Computed values

TlAsBr4 (C2/c) | r2SCAN+rVV10 | energy separation ΔE to the next valence band 0.22 eV
C7H9BrCuN (C2/c) | r2SCAN+rVV10 | energy separation ΔE to the next valence band 0.02 eV
Zn3InGaO6 (Cm) | r²SCAN | energy separation ΔE to the next valence band 0.01 eV
Cs3RbTl2F6 (C2/m) | r²SCAN | energy separation ΔE to the next valence band 0.00 eV
La2SiO4(CN2) (P-1) | r²SCAN | energy separation ΔE to the next valence band 0.14 eV
Cd3(SeO3)2(SeO4) (P2_1) | r²SCAN | energy separation ΔE to the next valence band 0.00 eV
RaGeF6 (R-3) | r²SCAN | energy separation ΔE to the next valence band 0.12 eV
Fr3HI2 (P-3m1) | r2SCAN+rVV10 | energy separation ΔE to the next valence band 1.21 eV
AgSn2TeS3 (R-3m) | r2SCAN+rVV10 | energy separation ΔE to the next valence band 0.81 eV
C20H23N3O7 (P1) | r2SCAN+rVV10 | energy separation ΔE to the next valence band 0.52 eV
CaLuGaO4 (Pnma) | r²SCAN | energy separation ΔE to the next valence band 0.01 eV
C5H12GaN (P2_1/c) | r2SCAN+rVV10 | energy separation ΔE to the next valence band 0.29 eV
MoTeS (R3m) | r2SCAN+rVV10 | energy separation ΔE to the next valence band 1.44 eV
C14H30N8O4Pt (P-1) | r2SCAN+rVV10 | energy separation ΔE to the next valence band 0.85 eV
Zr(Se2O5)(SeO4) (Cc) | r²SCAN | energy separation ΔE to the next valence band 0.00 eV
LaAg(SeO4)2 (P-1) | r²SCAN | energy separation ΔE to the next valence band 0.00 eV